When MoW (Cmmm, no. 65) is calculated with PBEsol, the D(E) averaged from about 0.2 eV below to about 0.2 eV above EF is 0.531 states/eV per atom and the average vF is 7.786 10⁵ m/s.
When a two-dimensional (2D) nanosheet of MnS is calculated with PBEsol, the D(E) averaged from about 0.2 eV below to about 0.2 eV above EF is 0.704 states/eV per atom, the near-EF spin polarization is -22.07 % and the largest single-site spin moment (m_max) is 1.175 μ_B.
When B1 GdAs is calculated with LDA (VWN), the D(E) averaged from about 0.2 eV below to about 0.2 eV above EF is 0.109 states/eV per atom, the near-EF spin polarization is 30.24 % and the largest single-site spin moment (m_max) is 6.932 μ_B.
We ran SCAN on ZrTiPd₂Si₄ (Pm, no. 6) (under biaxial strain of +2% in the (100) plane, other dimensions fixed) and found that its D(E) averaged from about 0.2 eV below to about 0.2 eV above EF is 0.277 states/eV per atom.